Calculated properties

Q: What does PBEsol give for the (10-10) surface of Ta2AlC MAX phase (P63/mmc) (8.0 Å film)?
A: The work function is 4.28 eV.